Ta6Ru5Rh (C2/m) | r2SCAN meta-GGA | unscreened plasma frequency 3.50 eV | RMS Fermi velocity 3.98 ×10⁵ m/s | bulk resistivity × electron mean free path 18.1 ×10⁻¹⁶ Ω m² | ωp,min 3.07 eV | maximum Drude plasma frequency 4.04 eV | ρ0λ along the best axis 13.9 ×10⁻¹⁶ Ω m²
MnAu2I4 (I-42m) | HSE06 hybrid DFT | calculated energy band gap 2.20 eV
YHfAg4 (P4/mmm) | r2SCAN meta-GGA | average Bader volume per Y atom 15.5 Å³ | average Bader volume per Hf atom 15.5 Å³ | average Bader volume per Ag atom 21.8 Å³
CsTl2ScCl6 (R-3) | r2SCAN+rVV10 | electron DOS effective mass 6.5 m_e | NC (300 K) 4.2e+20 cm^-3 | gap to the next-higher conduction band 0.00 eV | hole effective mass mp* 2.6 m_e | hole DOS mass mdh 2.6 m_e | hole effective density of states (Nv) at 300 K 1.1e+20 cm^-3
Sc2GaAs (Cmcm) | r2SCAN meta-GGA | average Bader volume per Sc atom 11.9 Å³ | average Bader volume per Ga atom 26.4 Å³ | average Bader volume per As atom 31.4 Å³
RbLiNpTe3 (Cmcm) | r2SCAN+rVV10 | minimum lithium–tellurium bond distance d_min 2.73 Å | minimum neptunium–tellurium bond distance d_min 3.06 Å | minimum rubidium–tellurium bond distance d_min 3.64 Å
C15H11NO3 (P-1) | r2SCAN+rVV10 | mh* at 4° from [10−1] 1.3 m_e | effective hole mass at 17 degrees from the direction perpendicular to the a–c plane 5.4 m_e
CsAcNb2O7 (P4/mmm) | r2SCAN shifted to the HSE06 gap | optical absorption edge at 1 μm⁻¹ (direct transitions only) 4.34 eV | calculated absorption onset energy minus bandgap 1.22 eV | optical absorption edge at 10 μm⁻¹ (direct transitions only) 5.09 eV | α_direct at λ = 589 nm 0.00 per μm | ideal PCE at 0.5 μm absorber thickness (direct transitions only) 0.4 %
SrAuAl2 (Cmcm) | r2SCAN meta-GGA | unscreened plasma energy of the conduction electrons 4.29 eV | lowest principal unscreened plasma frequency 3.76 eV | first (lowest) plasmon energy 10.98 eV | localised surface plasmon Q factor (−ε1/ε2) for 633 nm light 0.05 | fraction of incident sunlight absorbed by an opaque specimen 44 % | fraction of daylight transmitted by a 10-nm-thick film 31 %
YbCo6Ge6 (P6/mmm) | r2SCAN meta-GGA | magnitude of the Co spin magnetic moment with spin-orbit coupling 1.02 Bohr magnetons | net spin moment with SOC 0.06 μB per formula unit
YScInAl (F-43m) | r2SCAN meta-GGA | ε1 at 633 nm -0.94 | imaginary part of the dielectric function at 633 nm 26
Ba3Sc2H2O5 (I4/mmm) | r2SCAN meta-GGA | mh (∥ ab) 1.5 m_e | c-axis hole mass mh,c 12 m_e
Sr2MgPd3Ga4 (P-4m2) | r2SCAN meta-GGA | average Bader volume per Sr atom 18.9 Å³ | average Bader volume per Mg atom 7.4 Å³ | average Bader volume per Pd atom 25.5 Å³ | average Bader volume per Ga atom 21.4 Å³
HfTeSe (P2_1/m) | r2SCAN+rVV10 | minimum hafnium–selenium bond distance d_min 2.66 Å | minimum hafnium–tellurium bond distance d_min 2.88 Å
Sc2ZrNi2 (P4/mbm) | r2SCAN meta-GGA | reflectivity (450 nm) 50 % | reflectivity (550 nm) 50 % | reflectivity (633 nm) 55 % | reflectivity (650 nm) 55 %
Ta4Nb5Pd2 (P-1) | r2SCAN meta-GGA | C24 -3.3 GPa | C25 -2.2 GPa | C26 -1.9 GPa | C34 2.2 GPa | C35 6.2 GPa | C36 2.1 GPa